First-principles data

Ga1 In3 S4 (R3m)
functional: r2SCAN+D3(BJ)
conduction-band effective mass: 0.19 mₑ

Ag2 Be1 S4 Sn1 (I-4)
functional: r2SCAN meta-GGA
conduction-band effective mass: 0.21 mₑ

Br2 Cl1 F4 I1 Rb4 (Amm2)
functional: DFT (PBEsol)
conduction-band effective mass: 1.04 mₑ

As1 B2 K6 P2 Sb1 (P1)
functional: DFT (PBEsol)
remark: doubtful
conduction-band effective mass: 0.71 mₑ

SrCaAuSb (F-43m)
functional: N12
remark: doubtful: the gap is so narrow that the bands may be inverted
conduction-band effective mass: 0.13 mₑ

K2 Pt1 S2 (Cmc21)
functional: r2SCAN meta-GGA
conduction-band effective mass: 0.75 mₑ

LiAgAl2Se4 (I-42m)
functional: r2SCAN meta-GGA
conduction-band effective mass: 0.22 mₑ

Ag2 Ba1 Se2 Si1 Te2 (C2)
functional: rev-vdW-DF2
conduction-band effective mass: 0.17 mₑ

S2 Sc2 Te1 (Cc)
functional: HSE06 hybrid DFT
remark: doubtful
conduction-band effective mass: 0.41 mₑ

B1 Cu2 Ga1 Se3 Te1 (P1)
functional: DFT (PBEsol)
conduction-band effective mass: 0.10 mₑ

B6 N1 P5 (Pmm2)
functional: r2SCAN meta-GGA
conduction-band effective mass: 0.36 mₑ

Ag1 Br6 Na2 Tl1 (R3)
functional: DFT-LDA
remark: doubtful: the gap is so narrow that the bands may be inverted
conduction-band effective mass: 0.35 mₑ